Calculated properties

## orthorhombic calcium metagermanate perovskite
GW (G0W0@HSE06) results
theoretical Eg (direct): 5.048 eV

## Ti2Sn2Te3SSe4 [P1], +2.4% shear strain between [010] and [001]
optPBE-vdW results
ΔE vs. the undeformed cell: 0.586 meV per atom
shear stress τ: 0.239 GPa